Computed values

monoclinic HgPt4S5 in P2/c / r²SCAN+rVV10 / ρ_calc 9.91 g/cm³ / energy relative to competing phases 19 meV atom⁻¹ / cohesive energy of the solid 4.52 eV per atom
orthorhombic ErMgGa3 in Cmcm / r2SCAN meta-GGA / ρ_calc 6.61 g/cm³ / energy relative to competing phases 5 meV atom⁻¹ / DOS(EF) 0.35 per eV per atom
monoclinic AgAuI2Cl2 in C2/c / r²SCAN+D4 / ρ_calc 5.76 g/cm³ / energy relative to competing phases 3 meV atom⁻¹
orthorhombic LaSb2Te in Cmcm / r²SCAN+rVV10 / ρ_calc 6.72 g/cm³ / cohesive energy of the solid 4.00 eV per atom / DOS(EF) 0.306 per eV per atom
K3AuO in Pm-3m / r²SCAN+rVV10 / ρ_calc 3.95 g/cm³ / energy relative to competing phases 31 meV atom⁻¹ / cohesive energy of the solid 2.69 eV per atom
AuCu3-type LaPb3 / r2SCAN meta-GGA / ρ_calc 10.43 g/cm³ / energy relative to competing phases -18 meV atom⁻¹ / cohesive energy of the solid 3.65 eV per atom / DOS(EF) 0.74 per eV per atom
LiLaTa2O7 in I-4m2 / r2SCAN meta-GGA / ρ_calc 6.93 g/cm³ / energy relative to competing phases 75 meV atom⁻¹ / cohesive energy of the solid 6.94 eV per atom
tetragonal LuInGa2 in P4/mmm / r2SCAN meta-GGA / ρ_calc 8.91 g/cm³ / energy relative to competing phases 32 meV atom⁻¹ / cohesive energy of the solid 3.55 eV per atom / DOS(EF) 0.36 per eV per atom